DFT results

crystal & space group & case & functional & remark & result \\
\hline
CaTi4P6O24 & R-3 & +1.5% uniaxial strain along [0001] & PET-OMAD-S (machine-learned potential) & - & strain energy 0.923 meV/atom; axial stress under uniaxial loading (tensile positive) 1.490 GPa \\
Sn$_3$Pb$_3$Si$_2$ & P3m1, No. 156 & +2% uniaxial strain along [1-100] & hybrid DFT (HSE06) & doubtful: it includes the strain energy of another functional's geometry & strain energy 1.655 meV/atom \\
Zn$_3$PSb & Pmm2, No. 25 & -2.4% biaxial strain in the (001) plane & MACE-MPA-0 (machine-learned potential) & - & strain energy 4.202 meV/atom; direction-averaged in-plane stress σ$_{ip}$ (positive for tension) -1.292 GPa \\
Ti$_3$Nb$_2$VN$_6$ & Amm2, No. 38 & +1.5% biaxial strain in the (001) plane & PET-OMat-S (machine-learned potential) & - & strain energy 8.067 meV/atom; direction-averaged in-plane stress σ$_{ip}$ (positive for tension) 8.396 GPa \\
Pd$_3$Ni$_3$Mn$_2$N$_2$ & P4mm, No. 99 & -0.8% uniaxial strain along [001] & SevenNet-l3i5 (machine-learned potential) & - & strain energy 0.446 meV/atom; axial stress under uniaxial loading (tensile positive) -1.601 GPa \\
CdZn4Se5 & I-4m2 & +2.4% biaxial strain in the (001) plane & PET-MAD-S 1.6 (machine-learned potential) & - & strain energy 5.837 meV/atom; direction-averaged in-plane stress σ$_{ip}$ (positive for tension) 1.605 GPa \\
InGa$_5$P$_6$ & Cm, No. 8 & +3.6% shear strain between [100] and [001] & DFT-PBE & - & strain energy 3.351 meV/atom; shear stress 1.375 GPa \\
Pt2PdNiSi4 & Pm & -1.5% biaxial strain in the (010) plane, other dimensions held & PET-OMat-S (machine-learned potential) & - & strain energy 7.344 meV/atom; direction-averaged in-plane stress σ$_{ip}$ (positive for tension) -5.651 GPa \\
Mg$_3$FeSi$_2$O$_8$ & Pmc2$_1$, No. 26 & -1% biaxial strain in the (001) plane & MACE-MPA-0 (machine-learned potential) & - & strain energy 1.720 meV/atom; direction-averaged in-plane stress σ$_{ip}$ (positive for tension) -2.527 GPa \\
WSeTe & - & freestanding sheet, +1.6% biaxial strain in its plane & SevenNet-l3i5 (machine-learned potential) & - & strain energy 6.269 meV/atom; average in-plane stress (tensile positive) 1.794 N/m \\
TiN & - & -2% biaxial strain in the (110) plane & MEAM (force field) & - & strain energy 16.55 meV/atom; direction-averaged in-plane stress σ$_{ip}$ (positive for tension) -14.39 GPa \\
ordered Ga$_{0.5}$Al$_{0.5}$As & P3m1, No. 156 & -1.6% biaxial strain in the (0001) plane & PBE+D3(BJ) & - & strain energy 6.328 meV/atom; direction-averaged in-plane stress σ$_{ip}$ (positive for tension) -2.776 GPa \\
ordered CdSe$_{0.2}$Te$_{0.8}$ & I-4, No. 82 & +4.5% uniaxial strain along [110] & PET-OMat-S+D3(BJ) (machine-learned potential) & - & strain energy 6.145 meV/atom; axial stress under uniaxial loading (tensile positive) 1.363 GPa \\
alpha-Si$_3$N$_4$ & - & +0.8% biaxial strain in the (10-10) plane & DFT-PBE & - & strain energy 1.843 meV/atom; direction-averaged in-plane stress σ$_{ip}$ (positive for tension) 3.553 GPa \\
pre-perovskite PbTiO$_3$ & I4/m, No. 87 & +3.6% biaxial strain in the (001) plane, other dimensions held & SevenNet-l3i5 (machine-learned potential) & - & strain energy 9.700 meV/atom; direction-averaged in-plane stress σ$_{ip}$ (positive for tension) 2.424 GPa \\
W2SSe3 & - & sheet, +3% uniaxial strain in its plane, at right angles to a shortest lattice vector & PET-OMat-S (machine-learned potential) & - & strain energy 9.309 meV/atom; uniaxial membrane stress (negative in compression) 3.145 N/m \\
Ga6TeS2Se3 & P321 & -3.6% biaxial strain in the (0001) plane & PBE+D3(BJ) & doubtful & strain energy 24.91 meV/atom \\
PbAlS$_2$F & P4/mmm, No. 123 & +2.25% shear strain between [001] and [100] & PBE+D3 & - & strain energy 1.519 meV/atom; shear stress 1.217 GPa \\
V$_2$GaO$_4$ & Fd-3m, No. 227 & +2% biaxial strain in the (110) plane & PET-MAD-S 1.6 (machine-learned potential) & - & strain energy 6.886 meV/atom; direction-averaged in-plane stress σ$_{ip}$ (positive for tension) 5.614 GPa \\
cuprite-type Ag$_2$O & - & +0.8% uniaxial strain along [110] & PET-OMat-S (machine-learned potential) & - & strain energy -0.273 meV/atom; axial stress under uniaxial loading (tensile positive) -0.208 GPa \\
TiWO$_5$ & Amm2, No. 38 & +2.4% biaxial strain in the (001) plane & PET-OMAD-S (machine-learned potential) & - & strain energy 22.51 meV/atom; direction-averaged in-plane stress σ$_{ip}$ (positive for tension) 11.09 GPa \\
wurtzite BeO & P6$_3$mc, No. 186 & -1% biaxial strain in the (0001) plane & Tersoff (force field) & - & strain energy 2.581 meV/atom; direction-averaged in-plane stress σ$_{ip}$ (positive for tension) -5.670 GPa \\
PtSn$_4$ & Ccce, No. 68 & -3% uniaxial strain along [001] & DFT (r2SCAN) & doubtful: the k-mesh, or the interpolation on it, may be too coarse & strain energy 6.462 meV/atom; axial stress under uniaxial loading (tensile positive) -2.764 GPa \\
In4GaAs5 & Imm2 & +2.25% shear strain between [010] and [100] & DFT-PBEsol & - & strain energy 0.774 meV/atom; shear stress 0.422 GPa \\